Computed values

Pt$_5$La$_2$Si$_2$ (P4/mmm, no. 123) by SevenNet-0 (machine-learned potential) → bulk modulus 132 GPa
Ni$_2$Cd (Pnma, no. 62) by PBEsol → bulk modulus 158 GPa
Ta$_2$HfN (P4/nmm, no. 129) by PBEsol → bulk modulus 228 GPa
Nb$_2$Zr$_2$Si$_3$ (C2/m, no. 12) by PBEsol → bulk modulus 144 GPa
NbB (Pnma, no. 62) by PBEsol → bulk modulus 278 GPa
NiLuC$_2$ (P4/nmm, no. 129) by PBEsol → bulk modulus 196 GPa
Hg$_4$Cd$_2$S$_5$Se (P3m1, no. 156) by PET-OMat-S (machine-learned potential) → bulk modulus 48 GPa
GaTa$_2$C (R$\bar{3}$m, no. 166) by SevenNet-0 (machine-learned potential) → bulk modulus 174 GPa
CdPbTe$_2$ (C2/m, no. 12) by SevenNet-0 (machine-learned potential) → bulk modulus 37 GPa
BiCr$_2$IrO$_8$ (Cmmm, no. 65) by MACE-MPA-0 (machine-learned potential) → bulk modulus 184 GPa
CsBiSe$_2$ (R$\bar{3}$m, no. 166), using the SmCsSe$_2$ cell parameters by PBEsol → bulk modulus 36 GPa
Bi$_2$Ti$_3$HfP$_2$ (P3m1, no. 156) by LDA → bulk modulus 124 GPa
ε-TiO by PBEsol → bulk modulus 237 GPa
Ti$_5$AgCo$_4$ (P4/mmm, no. 123) by EAM (force field) (remark: doubtful: it relaxed to a cell whose proportions differ from the given one's by over 8%) → bulk modulus 129 GPa
Ni$_6$VSi (P4/mmm, no. 123) by PBEsol → bulk modulus 239 GPa
Zr$_2$GeP$_3$ (P$\bar{4}$m2, no. 115) by PET-MAD-S 1.6 (machine-learned potential) → bulk modulus 113 GPa